Formula  Space group  Theory  Bulk modulus [GPa]
YHfGe2  Pmn21  r²SCAN  105
Ta2WAu  P4/nmm  PBEsol  237
Mn8AlSi7N16  I-4  r²SCAN  191
BBe2CuS4  #31  r²SCAN  108